We ran RPBE on an N DB with three Ga back bonds near the Al2O3/(0001) GaN interface (1.1 Å into the GaN from interface 2, the N face, (000-1), of GaN against Al2O3, total charge 0, reaction: N• + H2 → N-H + H) (remark: one path at one site in one model; not checked against measurements) and found that its energy of the separated products relative to the separated reactants is 0.02 eV.

We ran r²SCAN+rVV10 on one O atom on free-standing monolayer h-BN with a four-atom hole (one N and its three neighbours) whose 6 rim atoms are replaced by O (remark: r2SCAN+rVV10 missed the one such barrier measured; the top is that of leaving the landing site, not of the opening itself; changing places with one of the sheet's atoms may be far easier) and found that its transition-state energy ETS for penetration (isolated-atom reference) is -0.16 eV, its energy relative to ½ O₂ at the transition state for passing through is 2.65 eV and its energy relative to an adatom on the pristine sheet, at the transition state for passing through is 1.39 eV.